DFT results

Formula & Symmetry & observed & Functional & Result \\
\hline
Ag$_2$CO$_3$ & P$\bar{6}$, hexagonal & Ag2CO3 (monoclinic, P21/m): band gap 2.5 eV & EV93 & theoretical width of the largest electronic gap close to E$_F$ 0.771 eV; theoretical HOMO-LUMO gap 0.771 eV \\
Ag$_{14}$MnAu & P$\bar{1}$, triclinic & - & PET-OMat-S (machine-learned potential) & heat of formation 0.01 eV atom⁻¹ \\